Crystal	System	Theory	Remark	Molecular adsorption energy (negative if bound) [eV]
bare Ru(0001)	H2O adsorbed on a full inhibitor layer of butanal (bound by butanal → C4H7O* + ½ H2; 3.8 per nm²), 1.57 nm² cell	RPBE//r2SCAN+rVV10	r2SCAN+rVV10 missed its lab check on layers' densities and losses; includes a rearrangement of the surface	0.45
amorphous SiO<sub>2</sub> with 4.1×10¹⁴ OH/cm²	SiH3Cl adsorbed, 1.45 nm² cell	HSE06-D3(BJ)//r2SCAN+rVV10	not checked against measurements; one patch of a glass that a learned potential made; the slab has a lower form	-0.64
W (110), bare	tetrakis(dimethylamido)molybdenum adsorbed on a full inhibitor layer of acetic acid (bound by AcOH → C2H3O2* + ½ H2; 7.4 per nm²), less one molecule per cell,, 1.48 nm² cell	rev-vdW-DF2//r2SCAN+rVV10	not checked against measurements	-0.38
β-Si<sub>3</sub>N<sub>4</sub>(0001) with 6.0 OH/nm² and 6.0 NH/nm²	tetrakis(dimethylamido)hafnium adsorbed on a full inhibitor layer of bis(dimethylamino)dimethylsilane (bound by SiMe2(NMe2)2 + H* → SiC4H12N* + C2H7N; 2.0 per nm²), less one molecule per cell,, 1.50 nm² cell	HSE06-D3(BJ)//r2SCAN+rVV10	not checked against measurements; the slab has a lower form	-1.21